First-principles data

formula; space group; theory; spin polarisation of the current, negative for the minority spin [%]; lowest plasma frequency of any direction [eV]; highest plasma frequency of any direction [eV]; resistivity times mean free path [10⁻¹⁶ Ω m²]; resistivity times mean free path, along the best axis [10⁻¹⁶ Ω m²]; resistivity times mean free path, along the worst axis [10⁻¹⁶ Ω m²]
Sc2Ir3Al9; C2/c; r²SCAN; 0.00; 2.24; 3.81; 21.9; 17.3; 41.4
Ta2Co3Si; P63/mmc; r²SCAN; -18; 2.84; 3.07; 13.7; 12.5; 14.4
Ni3Sn-type LaAl3; P63/mmc; r²SCAN; 0.00; 2.65; 4.79; 24.3; 13.0; 42.5
Mn3Ir5; Cmmm; r²SCAN; 16; 4.30; 4.97; 9.9; 8.5; 11.7
ScHf3Ni12; Im-3m; r²SCAN; 0.00; 3.15; 3.15; 32.2; 32.2; 32.2
MoBe2; I4/mmm; r²SCAN; 0.00; 4.64; 6.48; 9.5; 8.2; 14.5
tau-MnAl; P4/mmm; r²SCAN; 0.00; 3.32; 5.44; 15.2; 9.4; 22.2
Ni5Al6; Immm; r²SCAN; 0.00; 4.36; 5.55; 11.4; 9.6; 14.2
CsCl-type TmIr; -; r²SCAN; 0.00; 3.98; 3.98; 25.0; 25.0; 25.0
Hf3W2NiCu3; I4mm; r²SCAN; 0.00; 1.85; 4.57; 15.8; 11.5; 65.7
ZrCoNi4; F-43m; r²SCAN; -25; 3.43; 3.43; 13.6; 13.6; 13.6
YCo; Pm-3m; r²SCAN; 0.00; 3.31; 3.31; 21.4; 21.4; 21.4